DFT results

When Ag3CuS2 [#12] is calculated with r²SCANh, the magnetic moment is 0.00 μB/atom.
We ran r2SCAN on Tl5BiO4 [#2] and found that its magnetic moment is 0.00 μB/atom.